We ran r2SCAN+rVV10 on the band of the O-H stretch of hydrogen-bonded OH bonded to Si (one mode per cell) at the reacting site after the step O-H* + MoOCl4 → O-MoOCl3* + HCl on OH-terminated α-cristobalite SiO2(101) with 4.9 single Si-OH groups per nm² (1.6 nm² surface cell) (remark: such values missed their lab check in r2SCAN+rVV10; the product may have lower forms; rough for a hydrogen-bonded group) and found that its anharmonic wavenumber (Morse estimate) is 3460 cm-1.

When the band of the O-H stretch of weakly hydrogen-bonded OH bonded to Ga (one mode per cell) at the reacting site before the step O-SiH2(NHtBu)* + H2O → O-SiH2(OH)* + tBuNH2 (earlier: SiH2(NHtBu)2 binds at O-H and loses NHtBu as tBuNH2) on amorphous InGaZnO4 surface model (OH coverage = 6.9 nm⁻²) (1.2 nm² surface cell) is calculated with r2SCAN+rVV10 (remark: such values missed their lab check in r2SCAN+rVV10; one small patch, and a learned potential made the glass; rough for a hydrogen-bonded group), the anharmonic wavenumber (Morse estimate) is 3630 cm-1.

When the band of the N-H stretch of weakly hydrogen-bonded NH bonded to Hf and Si (one mode per cell) at the reacting site after the step N-Hf(NH2)(NEtMe)2* + NH3 → N-Hf(NH2)2(NEtMe)* + HNEtMe (earlier: Hf(NEtMe)4 binds at N-H and loses NEtMe as HNEtMe, then NH3 replaces the grafted group's NEtMe with NH2, releasing HNEtMe) on β-Si3N4(0001) surface terminated with 6.0 NH2 and 6.0 NH per nm² (1.5 nm² surface cell) is calculated with r2SCAN+rVV10 (remark: such values missed their lab check in r2SCAN+rVV10; the product may have lower forms; rough for a hydrogen-bonded group), the anharmonic wavenumber (Morse estimate) is 3363 cm-1.